First-principles data

Within r2SCAN with semicore states, an O atom (bonded to 1 In, 1 Ga and 1 Zn at 1.80 to 2.06 Å) in InGaZnO4 (amorphous) (no defects, quench #3) (remark: such values missed their lab check; a learned potential made the glass) is found to have a ¹⁷O C_Q of 5.57 MHz. an O vacancy near the interface of nitrided SiO2 on Si(001) (1.2 Å into the amorphous SiO2 from interface 1, total charge 0, reaction: Si-Si + H2 → Si-H + H-Si) was studied in RPBE (remark: one path at one site in one model; not checked against measurements), where its forward reaction barrier equals 2.51 eV, its backward barrier equals 1.90 eV and its ΔE = E_final − E_initial equals 0.61 eV. Within rev-vdW-DF2//r2SCAN+rVV10, the reaction O-SiH2(NEt2)* + NH2 → O-SiH(NEt2)* + NH3 (hydrogen abstraction by a radical; following O-H* + SiH2(NEt2)2 → O-SiH2(NEt2)* + HNEt2; the grafted Si is bonded to one O of the surface) on α-cristobalite SiO2(101) at a hydroxyl coverage of 4.9 nm⁻² (one OH per silanol Si) (calculated in a cell of 1.63 square nanometers) (remark: not checked against measurements; no other adsorption site was searched) is found to have a pre-reaction adsorption energy (negative = energetically favorable) of -0.38 eV. Within HSE06-D3(BJ)//r2SCAN+rVV10, a neutral Ge atom on Si's site in Si(110):H (cell cross-section 1.25 nm² parallel to the surface) (remark: r2SCAN+rVV10 missed its lab check) is found to have a ΔE_seg(L6→L1, the top layer), negative for favourable segregation of 0.11 eV, an E_seg(6→2), negative = favourable of 0.00 eV, a segregation energy from the sixth atomic layer to the third atomic layer, negative if favourable of 0.00 eV and a segregation energy from layer 6 to layer 4, negative if favorable of 0.00 eV. the reaction TiCp(NH)Cl* → TiCp(NH)* + Cl* on N/Ti-terminated TiN(100) was studied in RPBE//rev-vdW-DF2, where its activation energy (E_a) relative to the adsorbed reactant state equals 0.98 eV. a free-standing (110) film of 10 cation layers cut from rock salt (Fm-3m) GaN (bare) was studied in r2SCAN+rVV10 (remark: the same calculation in HSE06 missed its lab check; it may have no barrier to the lower form; only metastable; the k-mesh can miss a band edge), where its E_vac − E_VBM(bulk) averaged over both surfaces equals 5.28 eV. the elementary step HCOOH* → CHOH* + O* on CH2CHCH2-covered Rh(111) with 3.0 preadsorbed CH2CHCH2 per nm² (1.01 nm² of surface per periodic cell) was studied in RPBE//rev-vdW-DF2 (remark: the reactant is unbound in this method, so this means little), where its activation energy (E_a) relative to the adsorbed reactant state equals 1.13 eV. Within r2SCAN+rVV10, the band of the O-H stretch of hydrogen-bonded OH bonded to two Hf (2 modes per cell) at the reacting site before the step O-H* + MoO2Cl2 → O-MoO2Cl* + HCl on (-111) facet of monoclinic HfO2 hydroxylated to 2.3 terminal and 2.3 bridging OH sites per nm² (cell covering 1.3 square nanometres) (remark: such values missed their lab check in r2SCAN+rVV10; rough for a hydrogen-bonded group) is found to have an anharmonic wavenumber ν̃_anh (Morse approximation) of 2811 cm⁻¹. A Sn dopant on a C site (SnC) in 4H-SiC (at the 2b Wyckoff position with 4 Si nearest neighbours, average distance 1.88 Å) was studied in r²SCAN (remark: this charge state isn't settled; may be far off, from a poor partition), where its Q_Bader(Sn), q = +3 equals -0.35 e and its Q_Bader(Sn), q = +2 equals -0.79 e. Within harmonic transition-state theory on RPBE//rev-vdW-DF2, the reaction Hf(HI)N* → HfN* + HI* on Hf/N-terminated HfN(100) (remark: the program warned about an electronic state; freeing the products takes more than this barrier; the saddle is mainly another motion than the bond's breaking; a reactant or product has no intact minimum) is found to have a base-10 logarithm of the forward reaction rate constant in s⁻¹ at 200 °C of 9.5, a base-10 logarithm of the forward reaction rate constant in s⁻¹ at 300 °C of 10.0 and a base-10 logarithm of the forward reaction rate constant in s⁻¹ at 400 °C of 10.3. H2O on a (2×1)-O overlayer at threefold hollows on Mo(110), θ_O = 1/2 ML (molecular adsorbate, areal density 0.89 nm⁻²) was studied in RPBE (remark: not checked against measurements), where its adsorption energy E_ads (negative = exothermic) equals -0.23 eV. the Si-N bond-breaking reaction in wet etching of silicon nitride by aqueous HF plus H3O⁺ (cluster model Si(OH)3-NHSiF3) (explicit solvation by 3 extra waters, 1 molar etchant in preassociated form, associative channel) was studied in PBE0-D3(BJ)/SMD//B3LYP-D4 (remark: this method missed its lab check; ωB97M-V's Si-N barriers are far below those from measured etch rates), where its Gibbs free energy barrier at 25 °C (largest rise from the reactants or any preceding minimum) equals 56.5 kJ mol⁻¹ and its log10 of the Eyring rate constant per bond (s⁻¹) at 25 °C and 1 M preassociated etchant equals 2.9. oxygen vacancy in amorphous mixed Ga–Zn oxide, metal ratio Ga:Zn = 5:1 (174-atom cell, configuration 1, Fermi energy at the conduction band edge, ½O2 reference) was studied in r²SCAN (remark: a learned potential made the glass; not checked against measurements; corrected for the glass's own relaxation; a lower path may be missing), where its formation energy of the most stable site plus percolation barrier for migration, charge +2 equals 4.86 eV. The reaction N-H* + GeH4 → N-GeH3* + H2 on NH2/NH-terminated amorphous Si3N4 (4.3 NH2/nm², 4.3 NH/nm²) (in-plane cell area 1.16 nm², pressure of the gas 10 Pa) was studied in transition-state theory on rev-vdW-DF2//r2SCAN+rVV10 (remark: this method missed its lab check on sticking probabilities; its edge-sharing tetrahedra may be unusually reactive; one patch of a glass that a learned potential made; the slab has a lower form), where its activation energy of the reaction from the adsorbed state, from the local Arrhenius slope at 250 °C equals 1.76 eV, its log10[k(250 °C)/s⁻¹] for the adsorbed precursor state reacting equals -5.8, its log10 of the backward rate constant (s⁻¹) at 250 °C equals -5.9 and its lg of the reactive collision probability at the surface at 250 °C equals -18.5. the reaction Ru(cymene)(chd)* → Ru(cyclo[C(C(CH3)2)CHCHC(CH3)CHCH])(chd)* + H* on Ru(0001) precovered with 5.0 H per nm² (1.59 nm² cell, chd: 1,3-cyclohexadiene, cymene: p-cymene) was studied in optB88-vdW//rev-vdW-DF2 (remark: the same calculation in rev-vdW-DF2 missed its lab check on clean surfaces' barriers; the search may have missed a lower arrangement of the layer), where its activation energy (E_a) relative to the adsorbed reactant state equals 0.39 eV and its difference in gas-referenced transition-state energy between the covered and clean surfaces (covered − clean) equals 0.14 eV. Within PBE0-D3(BJ), gaseous [Hf(SH)4]2 is found to have a shortest Hf-S bond length (center to ligand) of 2.413 angstrom, a maximum Hf-S distance between the central atom and its ligands of 2.836 angstrom, an intrinsic atomic orbital charge on the central Hf of 1.04 e, a net Bader charge on the Hf center of 2.26 e and a distance between the two central atoms of 3.492 angstrom. Within GGA-PBEsol, neodymium-doped Hf0.5Zr0.5O2, monoclinic P21/c polymorph, 12.5% cation-site substitution, 3.12% of O sites vacant as compensation (fully relaxed, single Hf14Zr14Nd4O62 SQS) (remark: not checked against measurements; 4f levels left out) is found to have a calculated bandgap (counting any defect levels) of 3.6 eV. Within HSE06 on r2SCAN geometries, an In atom (bonded to 6 O; 3.30 Å from the defect) at interstitial H (charge +1; as a hydroxyl; nearest metals In at 2.5 Å, Zn at 2.6 Å, In at 2.8 Å, In at 2.8 Å and Zn at 2.8 Å) in amorphous In-Ga-Zn oxide (In:Ga:Zn = 3:1:1) (remark: such values missed their lab check, which had only other elements; a learned potential made the glass; includes a lasting rearrangement of the glass) is found to have a ¹¹⁵In C_Q of 200 MHz. interstitial O in amorphous In-Ga-Zn oxide (In:Ga:Zn = 1:1:2) (at a site where it rests at charge 0 as a peroxide ion, with O bonded to Ga at 1.93 Å, In at 2.19 Å, and O bonded to In at 2.07 Å, Zn at 2.20 Å) was studied in r²SCAN (remark: a learned potential made the glass; not checked against measurements, and a related check on crystals missed; the RPA puts such levels lower in energy; one site in one model), where its (2-/0) thermodynamic transition level below the conduction band edge equals 0.77 eV. Within DLPNO-CCSD(T)/CBS//B3LYP-D4 plus ωB97M-V/SMD solvation, the solution-phase reaction H2O + GeH2(SiH3)2 → H2 + GeH(OH)(SiH3)2 (solvent: water) (1 M undissociated species in pure water, implicit solvent only) (remark: checked against only a few measurements) is found to have a ΔG_rxn at 25 °C of 15.6 kJ mol⁻¹. Within PBEsol ΔSCF on r2SCAN geometries, a complex of an interstitial H atom and substitutional Ga (H_i–Ga_Si) in Si (charge 0, atom: Ga with 1 H at 1.72 Å and 3 Si at 2.35 to 2.37 Å, part of the defect) (remark: such values missed their lab check, which had only other elements; one k-point can split like atoms by about 0.3 eV) is found to have a Ga 2p binding energy minus that of gallium substituting for silicon in charge state -1 of 0.93 eV. The reaction Al* + 3 F* + 2 Zn(C2H5)2(g) → Al vacancy + AlF(C2H5)2(g) + 2 ZnF(C2H5)(g) at a top Al atom (originally bonded to 5 F) on five-coordinate site of α-AlF3(01-12) (simulation cell with a 1.92 nm² cross-section parallel to the surface) was studied in ωB97M-V//r2SCAN+rVV10 (remark: r2SCAN+rVV10 missed its lab check on which materials etch), where its energy change of the overall reaction per etched atom equals 6.82 eV. Ga/Ta co-substituted Hf0.5Zr0.5O2 (monoclinic, P21/c) with cation fractions of 6.25% and 6.25%, respectively (fully relaxed, single Hf14Zr14Ga2Ta2O64 SQS) was studied in r2SCAN+rVV10, where its mean Born effective charge on Ga atoms equals 3.67 e, its mean Born effective charge on Hf atoms equals 5.18 e, its mean Born effective charge on Zr atoms equals 5.26 e, its mean Born effective charge on Ta atoms equals 6.29 e and its mean Born effective charge on O atoms equals -2.59 e. A P dopant on an O site (PO) in α-Al2O3 (orientationally averaged, 1×10²⁰ cm⁻³ defects in the +5 charge state, P displaced on relaxation into an interstitial–vacancy-like pair, without phonon–carrier scattering) was studied in HSE06 (partly with r2SCAN force constants) + T-matrix and Boltzmann transport (remark: the same calculation in r2SCAN missed its lab check on dopants that give free carriers; the defect's scattering is probably a little low), where its κ_L reduction at 300 K equals 39 % and its excess thermal resistivity at 300 K equals 17 m K/kW. Within optB88-vdW//r2SCAN+rVV10, the reaction [C2H2O2]H* + RuO4 → [C2H2O2]ORuO2(OH)* at a full inhibitor layer of acetic acid (bound by AcOH → C2H3O2* + ½ H2; 6.7 per nm²) on bare Cu(111) slab (cell footprint 1.48 nm²) (remark: not checked against measurements) is found to have an E(adsorbed products) − E(separated reactants) of -0.86 eV. gaseous COBr⁺ (singlet, cation of: bromooxocarbon) was studied in ωB97X-D3(BJ), where its zero point energy (ZPE) equals 0.240 eV. Within ωB97M-V/C-PCM//B3LYP-D4, the aqueous oxidation of the Si-Ge bond of SiHF2-GeH3 (a cluster model of SiGe) by H2O2 (3 further explicit waters, etchant at 1 mol/L, multistep oxidation) (remark: this method missed its lab check; ωB97M-V's barriers for Ge and SiGe are far above those from measured etch rates) is found to have a Gibbs free energy barrier at 25 °C (largest rise from the reactants or any preceding minimum) of 67.7 kJ mol⁻¹ and a log10 of the Eyring rate constant per bond (s⁻¹) at 25 °C and 1 M etchant of 0.9. Ce-doped antipolar orthorhombic Pbca Hf0.5Zr0.5O2 with 12.5% of the cation sites occupied by Ce (fully relaxed, single Hf14Zr14Ce4O64 SQS) was studied in HSE06 on r2SCAN+rVV10 geometries (remark: not checked against measurements), where its calculated bandgap (counting any defect levels) equals 4.0 eV. Cleavage on the (01-12) plane of LiNbO3 [R3c] (LiNbO3-type structure, cut between atomic planes 0.98 Å apart, with Li outermost on one side and O on the other) was studied in r²SCAN, where its unrelaxed E_sep (opening δ = 1.05 Å) equals 1.629 J/m², its unrelaxed E_sep (opening δ = 1.4 Å) equals 2.015 J/m², its unrelaxed E_sep (opening δ = 1.9 Å) equals 2.346 J/m², its unrelaxed E_sep (opening δ = 2.6 Å) equals 2.556 J/m² and its unrelaxed E_sep (opening δ = 3.6 Å) equals 2.648 J/m². Within RPBE-D3(0) on r2SCAN+rVV10 geometries, a pristine free-standing hexagonal SiO2 bilayer with one Se atom on it (remark: barely checked against measurements) is found to have an atomic binding energy at the strongest binding site (free-atom reference, exothermic positive) of 0.17 eV. the gas-phase dissociation PH2(NEt2)⁺ → PH(NEt2)⁺ + H was studied in ωB97M-V//ωB97X-D3(BJ) (remark: not checked against measurements), where its 0 K dissociation energy equals 1.92 eV. Within r²SCAN, N migration by the interstitial mechanism in fcc Ir [Fm-3m] (path: the lowest for long-range travel) (remark: the same calculation in PBEsol missed its lab check) is found to have a migration volume (positive if pressure raises the barrier) of 0.5 Å³, a strain derivative of the migration barrier for biaxial strain in the (111) plane (tensile positive), minimum over orientations of -154 meV/%, a strain derivative of the migration barrier for biaxial strain in the (111) plane (tensile positive), maximum over orientations of 28 meV/% and a strain sensitivity of the diffusion (migration) barrier, ∂E_m/∂ε, uniaxial stress along [100], tension positive of -5 meV/%.